Computed values

At the HISS level, Pd2NiGe4 (R-3m) shows a computed band-gap energy of 0.00 eV. At the DFT-HSE06 level, the (100) facet of SrGaAlSe4 (P4/nbm) (t_film = 7.7 Å) shows an E_vac − E_CBM of 3.32 eV. According to DFT-PBEsol, Sn2Ge7Si3 (Cm) has a ΔEf of 0.09 eV per atom. According to BEEF-vdW, the (001) facet of RbSbO2 (C2/c) (t_film = 4.7 Å) has an IP of 4.62 eV. According to SevenNet-0 (machine-learned potential), the neutral Zn vacancy (site 3 of 3) in La2Zn4Ga3Sn (P-4m2) (30-atom supercell, referenced to the pure elements) has a defect formation energy of 0.32 eV. At the DD-r2SCANH level, a neutral Si-on-Ru antisite (site 3 of 5) in Ru4Ge3Si3 (C2) (40-atom cell) shows a computed HOMO-LUMO gap of 0.158 eV. At the DFT-PBEsol level, the (10-10) facet of CrIr5 (P-62m) (t_film = 8.1 Å) shows a surface energy σ of 3.71 J/m2. At the DFT-r2SCAN level, Ag substituting for Ru in Ru2B3 (P63/mmc) (1 in 16) shows a lattice constant a of 2.924 Å, a lattice parameter c of 12.80 Å, a mean dopant–neighbour distance over the 7 closest atoms of 2.279 Å and an atomic volume change ΔΩ/Ω0 of 1.247 %. At the DFT-r2SCAN level, Cd replacing In in YScInAl (P4mm) (1-in-8 replacement) shows an average DOS within approximately ±0.4 eV of the Fermi level of 0.552 states/eV per atom. At the vdW-DF3-opt2 level, PdAuIn4 (P4/mmm) (remark: doubtful: it includes the strain energy of another functional's geometry) shows a ΔEf of -0.30 eV per atom. According to mBEEF, MnAl (Pm-3m) has an average DOS within approximately ±0.4 eV of the Fermi level of 0.507 states/eV per atom, a spin polarisation of the electronic states near the Fermi level of -46.35 % and a maximum atom-resolved spin moment of 3.375 μ_B. Experiment gives MnAl (τ, P4/mmm) an ordered moment of 1.94 μB (for Mn). At the DFT-PBEsol level, Al replacing Fe (next to 3 Fe and 5 Si) in Fe2Si (P-3m1) (1-in-24 replacement) shows a substitutional energy of 1.22 eV.